| Formula | Space group | Case | Theory | Result |
|---|---|---|---|---|
| rock-salt HfN | Fm-3m | - | LDA | density of states N(E) averaged over approximately E$_{F}$ ± 0.2 eV 0.291 states/eV per atom; ⟨v$_{F}$⟩ 11.31 10⁵ m/s |
| GaBBi$_{2}$ | P3m1 | (0001)-plane biaxial strain: -0.8% | r²SCAN+rVV10 | density of states N(E) averaged over approximately E$_{F}$ ± 0.2 eV 0.203 states/eV per atom |